Task: estimate the SevenNet-l3i5 (machine-learned potential) result for ScSeS (P1̄, no. 2).
Answer: formation energy from the elements -1.48 eV per atom